Simulation summary

At the r2SCAN+rVV10 level, CoBTe₃ in P2₁, monoclinic shows an E_form of -0.1 eV per atom.